Calculated properties

clean (110) facet of W, tricarbonyl(cycloheptatriene)molybdenum adsorbed on a full inhibitor layer of aniline (bound by aniline → C6H6N* + ½ H2; 2.7 per nm²), less one molecule per cell,, cell footprint 1.48 nm², gas pressure set to 10 Pa; transition-state theory on r2SCAN+rVV10 (remark: not checked against measurements; with estimated vibrations); common logarithm of the fraction of sites occupied by the intact molecule at equilibrium at 250 °C, disregarding reactions: -1.6
a-Al2O3 with a surface OH coverage of 7.2 per nm², MoO2Cl2 adsorbed on a full inhibitor layer of (dimethylamino)dimethyl(3,3,3-trifluoropropyl)silane (bound by SiMe2(C2H4CF3)(NMe2) + H* → SiC5H10F3* + C2H7N; 1.8 per nm²), less one molecule per cell,, cell footprint 1.11 nm², gas pressure set to 10 Pa; transition-state theory on optB88-vdW//r2SCAN+rVV10 (remark: not checked against measurements; one patch of a glass that a learned potential made; the slab has a lower form; with estimated vibrations); common logarithm of the fraction of sites occupied by the intact molecule at equilibrium at 400 °C, disregarding reactions: -2.2
amine-functionalized monoclinic HfO2(001) bearing 3.8 bridging NH2 and 3.8 bridging OH groups per square nanometer, reaction [C6H5N]H* + HfCl4 → [C6H5N]HfCl3* + HCl at a full inhibitor layer of aniline (bound by aniline + NH2* → C6H6N* + NH3; 3.8 per nm²), less one molecule per cell,, 1.06 nm² surface unit cell; ωB97M-V//r2SCAN+rVV10 (remark: not checked against measurements; the slab has a lower form); overall reaction energy, separated reactants to separated products: -0.77 eV
a-SiO2 with a surface OH coverage of 4.1 per nm², reaction O-H* + RuCpEt(CO)2 → O-Ru(C5H5)(CO)2* + C2H6 (RuCpEt(CO)2 = dicarbonyl(cyclopentadienyl)(ethyl)ruthenium) at a full inhibitor layer of acetic acid (bound by AcOH + OH* → C2H3O2* + H2O; 3.4 per nm²), 1.45 nm² surface unit cell; HSE06-D3(BJ)//r2SCAN+rVV10 (remark: not checked against measurements; a spectator ligand has slipped on or left its metal; one patch of a glass that a learned potential made; the slab has a lower form); reaction energy with the products still adsorbed, referenced to the separated reactants: 0.73 eV
hydroxylated rutile SnO2(110), with 4.7 terminal OH and 4.7 bridging OH per nm², tetrakis(dimethylamido)hafnium adsorbed, 1.29 nm² cell; transition-state theory on r2SCAN+rVV10 (remark: not checked against measurements; a lower, reacted state exists; an electron probably moves on adsorption; sensitive to the slab's thickness); Arrhenius activation energy of molecular desorption at 250 °C: 1.14 eV; log10 of the desorption prefactor of the molecularly adsorbed species in s⁻¹ at 250 °C: 20.8; base-10 logarithm of the rate constant for desorption of the intact molecule in s⁻¹ at 150 °C: 7.3; base-10 logarithm of the rate constant for desorption of the intact molecule in s⁻¹ at 250 °C: 9.9; base-10 logarithm of the rate constant for desorption of the intact molecule in s⁻¹ at 350 °C: 11.6; base-10 logarithm of the rate constant for desorption of the intact molecule in s⁻¹ at 450 °C: 12.8
clean (111) facet of Cu, reaction HfCl4 → HfCl3* + Cl* at a full inhibitor layer of butanoic acid (bound by nPrCOOH → C4H7O2* + ½ H2; 6.1 per nm²), less one molecule per cell,, 1.48 nm² surface unit cell; rev-vdW-DF2//r2SCAN+rVV10 (remark: not checked against measurements; the inhibitors move aside, over an unknown barrier; the top may be a constrained point on the way into the layer); transition-state energy relative to the separated reactants: 0.62 eV; change in transition-state energy on inhibition, inhibited minus uninhibited, most favourable site on each surface: 1.26 eV
Si0.5Ge0.5(100)-(2×1):H (1 H per dimer atom), reaction Si-H* + Hf(NEtMe)4 → Si-Hf(NEtMe)3* + HNEtMe (Hf(NEtMe)4 = tetrakis(ethylmethylamido)hafnium), 1.22 nm² surface unit cell; ωB97M-V//r2SCAN+rVV10 (remark: r2SCAN+rVV10 missed its lab check on barriers; crowded by its periodic images; one random arrangement of the alloy); ΔE‡ (from the adsorbed state): 0.85 eV
amorphous Si3N4 with 4.3 NH2 and 4.3 NH per nm², carrying the product of RuCpEt(CO)2 → RuC9H10O2* (with new covalent bonds), reaction Ru(C5H5)Et(CO)2* + H2 → RuH(C5H5)(CO)2* + C2H6, 1.16 nm² surface unit cell; ωB97M-V//r2SCAN+rVV10 (remark: not checked against measurements; its edge-sharing tetrahedra may be unusually reactive; one patch of a glass that a learned potential made; the reference surface relaxed to a lower form; the slab has a lower form); reaction energy with the products still adsorbed, referenced to the separated reactants: 1.43 eV; overall reaction energy, separated reactants to separated products: 2.04 eV; reaction energy from the separated reactants to the separated products, with the surface annealed: -0.89 eV; energy of desorption of the volatile product: 0.61 eV
clean (110) facet of Mo, reaction [O]* + Mo(cht)(CO)3 → [O]Mo(cht)(CO)2* + CO (Mo(cht)(CO)3 = tricarbonyl(cycloheptatriene)molybdenum) at a full inhibitor layer of acetic acid (bound by AcOH → C2H3O* + O* + ½ H2; 3.9 per nm²), 1.54 nm² surface unit cell; rev-vdW-DF2//r2SCAN+rVV10 (remark: not checked against measurements; a spectator ligand has slipped on or left its metal); reaction energy with the products still adsorbed, referenced to the separated reactants: 0.28 eV
clean (0001) facet of Ru, reaction C3H4F3S* → C3H4F3* + S* at a full inhibitor layer of CF3C2H4SH (bound by CF3C2H4SH → C3H4SF3* + ½ H2; 5.7 per nm²), 1.57 nm² surface unit cell; transition-state theory on r2SCAN+rVV10 (remark: this method missed its lab check on layers' densities and losses; the loss may only thin the layer; the product can fall back, so it assumes a further step that takes 1 s; the products may lie far above their lowest places; with estimated vibrations); log10(r_net / s⁻¹) per site at 150 °C, competing reactions neglected: -4.3; log10(r_net / s⁻¹) per site at 250 °C, competing reactions neglected: -3.6; log10(r_net / s⁻¹) per site at 350 °C, competing reactions neglected: -3.0; log10(r_net / s⁻¹) per site at 450 °C, competing reactions neglected: -2.7
clean C54-TiSi2(001), reaction Mo(PhEt)2 → C16H19Mo* + H* (by C-H scission; Mo(PhEt)2 = bis(ethylbenzene)molybdenum), 1.57 nm² surface unit cell; rev-vdW-DF2//r2SCAN+rVV10 (remark: r2SCAN+rVV10 missed its lab check on barriers; a higher saddle may lie on the way; crowded by its periodic images; the adsorbed molecule has a nearly broken bond; the slab has a lower form); ΔE‡ (from the adsorbed state): 0.35 eV
clean (100)-oriented TiN surface, reaction Ru(tmm)(CO)3 → Ru(tmm)(CO)2* + CO* (Ru(tmm)(CO)3 = tricarbonyl(trimethylenemethane)ruthenium) at a full inhibitor layer of octylphosphonic acid (bound by OctPO3H2 → PC8H18O3* + ½ H2; 5.0 per nm²), less one molecule per cell,, 1.78 nm² surface unit cell; r2SCAN+rVV10 (remark: not checked against measurements; from a constrained structure, not a true saddle; its electronic state is in doubt); ΔE‡ (from the adsorbed state): 3.50 eV
Si(110):H with one Si–H bond per top-layer atom, reaction Si-H* + Ru(tmm)(CO)3 → Si-Ru(CO)3(tmm·H)* (Ru(tmm)(CO)3 = tricarbonyl(trimethylenemethane)ruthenium), 1.25 nm² surface unit cell; rev-vdW-DF2//r2SCAN+rVV10 (remark: not checked against measurements); reaction energy with the products still adsorbed, referenced to the separated reactants: 0.26 eV
amorphous MoO3 with 4.1 OH per nm² (a model of molybdenum's native oxide), carrying the product of Ru(PhEt)(Et-chd) → Ru(PhEt)* + Et-chd, reaction Ru(PhEt)* + H2 → Ru(H2)* + PhEt, 1.46 nm² surface unit cell; r2SCAN+rVV10 (remark: not checked against measurements; a structure isn't fully relaxed; its electronic state is in doubt; one patch of a glass that a learned potential made; the precursor's own reaction is doubtful); overall reaction energy, separated reactants to separated products: 1.29 eV